crystal & space group & system & method & maximum long-time d-shell magnetic moment in the paramagnetic phase [μ_B] & highest instantaneous on-site magnetic moment of the d electrons [μ_B] \\
\hline
WMoIn$_{2}$N$_{6}$ & R3 & - & PBEsol+DMFT & 0.000 & 1.658 \\
NiO & R-3m & -0.75% [1-100] uniaxial strain & PBEsol+DMFT & 1.877 & 1.908 \\